Computed values

When boron replacing silicon next to scandium replacing silicon in 4H-CSi (P6_3mc) (4H polytype, charge -1, spin 1/2, on the hexagonal site of Si and the quasi-cubic site of Si, about Cs symmetry, nucleus: C with 1 B at 1.82 Å, 3 Si at 1.92 to 1.93 Å and 1 Sc at 2.81 Å, 2.97 Å from the atom with the most spin) is calculated with HSE06, the principal ¹³C hyperfine coupling constant of smallest magnitude is 19.6 MHz, the middle principal component of the carbon-13 HFC tensor (ordered by magnitude) is 20.3 MHz, the ¹³C hyperfine tensor eigenvalue with the largest absolute value is 35.1 MHz and the core-polarization contribution to the ¹³C isotropic hyperfine coupling constant is -5.31 MHz.